r2SCAN ΔSCF on r2SCAN+rVV10 geometries run on α-cristobalite SiO₂(101) slab with single (Q3) silanols at a coverage of 4.9 nm⁻², Ir atom (in a molecule with no bond to the surface; bonded to 9 C) of intact adsorbed (1,3-cyclohexadiene)(methylcyclopentadienyl)iridium, areal coverage of 0.61 per square nanometer (remark: its lab check passed, but had no case like this; its calibration, in a metal, may not carry over; less sure for a transition metal in a compound) finished: Ir 4f7/2 core-level binding energy (CLBE, from the surface's pre-adsorption vacuum level, aligned to one measured peak) = 66.78 eV